The band of the O-H stretch of OH bonded to Ru (one mode per cell) at the reacting site after the step O-Ru(C5H5)(CO)2* + H2O → O-Ru(OH)(CO)2* + CpH (earlier: RuCpEt(CO)2 binds at O-H and loses Et as C2H6) on hydroxylated α-cristobalite SiO₂(101) (single silanols, 4.9 OH/nm²) (supercell cross-section 1.6 nm²) was studied in rev-vdW-DF2 (remark: not checked against measurements; the product may have lower forms), where its IR intensity per cell with the field normal to the surface equals 26 km/mol. Within HSE06 on r2SCAN geometries, an O atom (bonded to 3 Ga; 2.77 Å from the defect) at an O vacancy holding two H (charge +2; as one H on metal and a hydroxyl; the missing O was bonded to 1 In and 2 Ga; nearest metals Ga at 1.8 Å, Ga at 1.9 Å, In at 2.5 Å, Ga at 3.2 Å and Ga at 3.6 Å) in amorphous In-Ga-O with In:Ga = 1:5 (remark: such values missed their lab check; a learned potential made the glass) is found to have an oxygen-17 quadrupolar coupling C_Q of 5.83 MHz.